First-principles data

IrPtSn4 [No. 123], biaxially strained by +1.6% in the (001) plane by SG4 → volume 22.0 Å³ per atom
Ag2InGaO4 [No. 166], m/n superlattice, m = 1, n = 1 by LDA → calculated band gap 0.37 eV